Calculations on interstitial vanadium (V, which isn't a vacancy) in diamond cubic Si (Fd-3m) (in its lowest form at each charge) with DD-r²SCAN (remark: the spin is unsure) yield a principal value of the isotropic elastic dipole tensor, P, for q = 0 (positive = expansive) of 2.7 eV. With DFT-PBEsol, we obtain for a substitutional iridium dopant in fcc aluminum (remark: this method missed its lab check) a principal value of the isotropic elastic dipole tensor, P (positive = expansive) of -5.2 eV.